First-principles data

DFT (r2SCAN) gives half-Heusler MgPdSb (F-43m, cubic) a heat of formation of -0.7 eV/atom.
HISS gives In2Ga4AlSb7 (Imm2, orthorhombic) a theoretical lowest direct band-gap energy E_dir of 1.019 eV.
DFT (LDA) predicts that YBr2Cl (P1) has a volume per atom of 30 A^3/atom.
PET-MAD-S 1.6+D3(BJ) (machine-learned potential) gives TiSnPtS6 (R3, rhombohedral) (remark: without LO-TO splitting) a highest-frequency Γ mode without LO–TO splitting of 328 cm-1.